DFT (r2SCAN) gives Sc4Au3Ge [R-3m] a resistivity times mean free path along worst axis of 18.8 ×10⁻¹⁶ Ω m².
DFT (r2SCAN) gives Nb2MnNi9 [P4/mmm] a resistivity times mean free path along worst axis of 98.1 ×10⁻¹⁶ Ω m².
DFT (r2SCAN) predicts that Ni3Cu [I4/mmm] has a resistivity times mean free path along worst axis of 8.97 ×10⁻¹⁶ Ω m² and a spin polarisation of current of 46 %.
DFT (r2SCAN) predicts that TaRuP [Pnma] has a resistivity times mean free path along worst axis of 66.5 ×10⁻¹⁶ Ω m².
DFT (r2SCAN) gives ordered ScIn0.5Al0.5 [I4/mmm] a resistivity times mean free path along worst axis of 18.3 ×10⁻¹⁶ Ω m².
DFT (r2SCAN) predicts that FeRu2Ir3 [P21/m] has a resistivity times mean free path along worst axis of 14.2 ×10⁻¹⁶ Ω m².
DFT (r2SCAN) gives Ni2Cu2Zn7 [Imm2] a resistivity times mean free path along worst axis of 14.1 ×10⁻¹⁶ Ω m².
DFT (r2SCAN) predicts that CoIr3 [Pmm2] has a resistivity times mean free path along worst axis of 8.82 ×10⁻¹⁶ Ω m² and a spin polarisation of current of -5 %.